Simulation summary

compound  symmetry  case  functional  remark  result
dissociation of gaseous TaO(NH2)⁺ into Ta(NH2) and O⁺  -  -  ωB97M-V//ωB97X-D3(BJ)  not checked against measurements  dissociation energy at 0 K 14.37 eV
Ru(0001) with 6.0 Cl per nm² on its terrace  -  etch step *RuOCl + *Cl → RuOCl2(g) (the Ru is an adatom, and takes Cl from the terrace), 1.01 nm² cell  r²SCAN+rVV10  not checked against measurements; a higher saddle may lie on the way; the saddle may be that of another motion  activation barrier 0.32 eV; reverse barrier (from the adsorbed products) 0.31 eV
the reaction CHCC* → CH* + C2* on Al/Rh-terminated RhAl(110)  -  -  optB88-vdW//rev-vdW-DF2  not checked against measurements  reaction energy (each species adsorbed separately) 0.21 eV
the gas-phase silylation Al(CH3)2Cl + SiH2Cl2 → Al(SiHCl2)(CH3)2 + HCl  -  -  ωB97M-V//ωB97X-D3(BJ)  not checked against measurements  reaction enthalpy at 298 K 171.9 kJ/mol; Gibbs energy of reaction at 100 °C and 1 bar 172.1 kJ/mol; Gibbs energy of reaction at 200 °C and 1 bar 173.1 kJ/mol; Gibbs energy of reaction at 300 °C and 1 bar 174.0 kJ/mol; Gibbs energy of reaction at 400 °C and 1 bar 174.9 kJ/mol
Rh  Fm-3m, #225  A-step kink (close-packed edge, square microfacet) on (111) terraces, unreconstructed, from the vicinal (9 7 13) surface with kinks 6.7 Å apart and terraces 8.9 Å wide  r²SCAN+rVV10 on rescaled PBEsol geometries  this method missed its lab check  kink formation energy 212 meV; mean distance between thermal kinks (estimated at 25 °C for independent kinks) 500 nm; mean distance between thermal kinks (estimated at 200 °C for independent kinks) 24 nm; mean distance between thermal kinks (estimated at 400 °C for independent kinks) 5.4 nm
cluster of 3 Au atoms on Co(0001)  -  lowest form found, unreacted with the surface  r²SCAN+rVV10  this method missed its lab check  binding energy per atom against isolated adatoms (positive if bound) 0.12 eV; energy to detach one atom as an isolated adatom 0.27 eV; energy per atom relative to the bulk metal 0.09 eV; binding energy per atom against free atoms (positive if bound) 3.73 eV
trigonal Te  P3121  interstitial C  DD-RSH-CAM  a lower state may be missing; a charge may not be stable; this method missed its lab check  highest stable charge 2 e
MgO  Fm-3m, #225  in tension along [110], other stresses relaxed  DFT (PBEsol)  the same calculation in r2SCAN missed its lab check; in r2SCAN an instability sets in before the peak  ideal tensile strength (first peak of the true stress) 32.6 GPa
Lu3Ni8Al  P63/mmc  r2SCAN structure  HSE06 hybrid DFT  -  product ρλ of resistivity and mean free path (constant mean free path, along a) 24.7 ×10⁻¹⁶ Ω m²; product ρλ of resistivity and mean free path (constant mean free path, along c) 12.5 ×10⁻¹⁶ Ω m²; product ρλ of resistivity and mean free path (constant mean free path, from the conductivity's mean over directions) 18.6 ×10⁻¹⁶ Ω m²
clean Mo(110)  -  (cyclopentadienyl)trimethoxohafnium adsorbed, 1.12 nm² cell  rev-vdW-DF2//r²SCAN+rVV10  this method missed its lab check on desorption  molecular adsorption energy (negative if bound) -2.90 eV
conversion of Y(OH)2(OYF2(H2O))(H2O) into YF2(OOH)(H2O) and Y(OH)3(H2O) by reaction with H2O2 in water  -  undissociated molecules at 1 mol/L in pure water, no explicit solvent  ωB97M-V/SMD//B3LYP-D4  checked against only a few measurements  Gibbs energy of reaction at 25 °C 22.1 kJ/mol; electronic energy of reaction 37.2 kJ/mol
clean Ta(110)  -  ordered monolayer of the phosphonic acid C4H11O3P (R-PO(OH)2 → RPO3H* + ½ H2, R = butyl)  optB88-vdW on rev-vdW-DF2 geometries  not checked against measurements; a small difference, which magnifies errors  reaction energy per added molecule (on going from 3.72 to 4.35 per nm², negative if favourable) -4.2 eV
SiCl4 on clean β-Si3N4(0001)  -  coverage 0.67 per nm², reacted: split into SiCl3 (on N and Si) and Cl (on Si), 1 Si-Cl bond opened  rev-vdW-DF2//r²SCAN+rVV10  not checked against measurements; the surface is metastable, as it has a lower form; other products may be lower  reactive adsorption energy from the gas (negative if exothermic) -3.02 eV
ZnO  -  phosphorus substitutional on oxygen (P(O)), neutral, 1 unpaired electron, 1e20 defects/cm³  HSE06 (partly with r²SCAN force constants) + T-matrix and Boltzmann transport  the same calculation in r2SCAN missed its lab check; leaves out scattering by the defect's spin or reorientation; the change in the bonds probably reaches beyond the atoms calculated  mean phonon-defect scattering rate from the mass change alone (1.5 THz) 0.039 ns⁻¹; mean phonon-defect scattering rate from the mass change alone (2 THz) 0.12 ns⁻¹; mean phonon-defect scattering rate from the mass change alone (3 THz) 1.0 ns⁻¹; mean phonon-defect scattering rate from the mass change alone (4 THz) 0.85 ns⁻¹
the reaction Ti(cyclo[CCHCHCHCH])Cl3* → TiCl3* + cyclo[CCHCHCHCH]* on Al-terminated Al3Ti(110)  -  -  harmonic transition-state theory on optB88-vdW//rev-vdW-DF2  the same calculation in rev-vdW-DF2 missed its lab check on barriers  log10 of the forward rate constant in s⁻¹ (200 °C) 6.4; log10 of the forward rate constant in s⁻¹ (300 °C) 7.6; log10 of the forward rate constant in s⁻¹ (400 °C) 8.5; log10 of the backward rate constant in s⁻¹ (300 °C, per site at unit coverages) 11.8
wz-GaN with Ge and compensating vacancies on 6.25% and 2.08% of the cation lattice sites, respectively  -  stress-free, one quasi-random Ga44Ge3N48 cell, single domain  DFT (PBEsol)  the same calculation in r2SCAN+rVV10 missed its lab check  piezoelectric constant d33 2.8 pm/V; piezoelectric constant d31 -1.5 pm/V; piezoelectric constant d15 -3.4 pm/V; piezoelectric constant d33,f of a clamped film (along c) 2.11 pm/V
amorphous Al2O3 with 7.2 OH per nm²  -  reaction Hf(NEtMe)4 → HfC12H32N4(H)* (in which the surface's O-H bond parts, with what it took from the surface in brackets; Hf(NEtMe)4 = tetrakis(ethylmethylamido)hafnium), 2.22 nm² cell  HSE06-D3(BJ)//r²SCAN+rVV10  not checked against measurements; one patch of a glass that a learned potential made; the slab has a lower form  reaction energy (from the separated reactants to the adsorbed products) -2.50 eV
(31-40)-plane 180° domain wall of wz-BN  -  an IDB* with a kink every 3½ cells, whose step moves those kinks, at -2% biaxial strain across the polar axis  r²SCAN+rVV10  this method missed its lab check  expansion across the wall 2 pm
gas-phase reaction [CaF2]2 → 2 CaF2  -  -  a collision-limit estimate on ωB97M(2)//PBE0-D3(BJ)  not checked against measurements  log10 of an upper bound on the high-pressure rate constant in s⁻¹ (200 °C) -11.5; log10 of an upper bound on the high-pressure rate constant in s⁻¹ (300 °C) -6.3; log10 of an upper bound on the high-pressure rate constant in s⁻¹ (400 °C) -2.7
a-In–Ga–Zn–O with cation ratio In:Ga:Zn = 2:3:1  -  Ga atom (neighbours O at 1.78, 1.85 and 1.90 Å; H at 1.59 Å; nearest metal In at 3.08 Å; 1.59 Å from the defect) at an O vacancy holding one H (charge -1; as H on metal; the missing O was bonded to 2 In and 1 Ga; nearest metals Ga at 1.8 Å, In at 2.2 Å, In at 2.2 Å, Ga at 3.4 Å and In at 3.5 Å)  LAK on r²SCAN geometries  such values missed their lab check; a learned potential made the glass; it may ionize in a larger cell; metals trap two of the electrons, and in HSE06 such forms are almost never as stable as charge +1; includes a lasting rearrangement of the glass  quadrupole coupling C_Q of ⁷¹Ga -24.1 MHz; field-gradient asymmetry η 0.59
interstitial Cu in amorphous Y2O3  -  charge +2, Fermi level at mid-gap, mean over cells' lowest sites  HSE06 on r²SCAN geometries  not checked against measurements; a learned potential made the glass; the glass settled further in some cells  solution energy (against a free Cu atom) -2.67 eV
Ga3≡N• dangling bond near the Si3N4/polar GaN interfaces  -  0.8 Å into the GaN from interface 2, the N face, (000-1), of GaN against Si3N4, total charge 0, reaction: N• + H2 → N-H + H  LC-ωPBE  one path at one site in one model; the released atom ends up bonded, not free; the reactants have a lower arrangement; not checked against measurements  forward barrier 0.35 eV
an O vacancy near the interface of amorphous Al2O3 on amorphous SiO2  -  1.2 Å into the amorphous Al2O3 from interface 1, total charge +2, reaction: H in the O vacancy + H on a nearby anion → the vacancy + H2  r²SCAN + harmonic transition-state theory  one path at one site in one model; an end point may not be fully relaxed; more than one step, with one saddle converged; only H's modes are counted, with one too many at the saddle; no tunnelling; not checked against measurements  kinetic isotope effect on the reverse rate, hydrogen over deuterium (at 125 °C) 1.1; kinetic isotope effect on the reverse rate, hydrogen over deuterium (at 400 °C) 1.1
α-quartz SiO2  P3_221, #154  yttrium substitutional on silicon (Y(Si)), in its lowest form at each charge  HSE06 hybrid DFT  not checked against measurements  transition level above valence band (0/-1) 1.49 eV; pressure coefficient of the transition level's height above the valence band (0/-1) 70 meV/GPa; pressure coefficient of the transition level's depth below the conduction band (0/-1) 35 meV/GPa